First-principles data

Calculations on a calcium atom occupying a hafnium lattice site complexed with a nitrogen atom occupying an oxygen lattice site in monoclinic HfO2 (P21/c, no. 14) (charge -2, spin 1/2, on the O site with 4 Hf at a mean 2.20 Å, about C1 symmetry, nucleus: Hf with 6 O at 2.08 to 2.24 Å and 1 N at 2.19 Å, 2.19 Å from the atom with the most spin) with DD-PBE0 on HSE06 geometries (remark: the isotropic part lacks core polarization) yield a ¹⁷⁷Hf isotropic hyperfine parameter a_iso of -20.3 MHz and a ¹⁷⁷Hf dipolar HFC A_dip (A∥ = A_iso + 2A_dip) of -0.94 MHz.